We ran LAK on r²SCAN geometries on a Zn atom (bonded to 4 O; 2.69 Å from the defect) at an O vacancy (charge +2; the missing O was bonded to 1 In and 2 Ga; nearest metals Ga at 2.4 Å, Zn at 2.7 Å, Ga at 2.7 Å, In at 2.8 Å and Zn at 2.8 Å) in amorphous phase of InGaZnO4 (3 K/ps quench) (remark: such values missed their lab check; a learned potential made the glass) and found that its electric quadrupole interaction constant C_Q(⁶⁷Zn) is 32.2 MHz.